First-principles data

With HSE, we obtain for interstitial Ru in α-Al₂O₃ (charge +1, spin 1/2, about Ci symmetry, nucleus: Ru with 6 O at 2.08 to 2.23 Å and 2 Al at 2.23 to 2.24 Å, part of the defect and with the most spin) (remark: transition-metal guests' couplings missed their lab check; the orbital term is left out, and may be large) an isotropic ¹⁰¹Ru hyperfine coupling a of 42.5 MHz and an axial ¹⁰¹Ru hyperfine coupling b (A∥ = a + 2b) of -34.0 MHz.
With HSE, we obtain for a Ru substitutional on Zr in baddeleyite (ZrO₂) (charge 0, spin 1, about C1 symmetry, nucleus: Ru with 6 O at 1.89 to 2.17 Å, part of the defect and with the most spin) (remark: transition-metal guests' couplings missed their lab check; the orbital term is left out, and may be large) an isotropic ¹⁰¹Ru hyperfine coupling a of 74.4 MHz and an axial ¹⁰¹Ru hyperfine coupling b (A∥ = a + 2b) of -20.1 MHz.
With PBEsol on HSE06 geometries, we obtain for a Ru substitutional on Ga in wurtzite GaN (space group P6₃mc) (charge 0, spin 1/2, about Cs symmetry, nucleus: Ru with 4 N at 2.00 to 2.04 Å, part of the defect and with the most spin) (remark: transition-metal guests' couplings missed their lab check; the orbital term is left out, and may be large) an isotropic ¹⁰¹Ru hyperfine coupling a of 29.8 MHz and an axial ¹⁰¹Ru hyperfine coupling b (A∥ = a + 2b) of 29.9 MHz.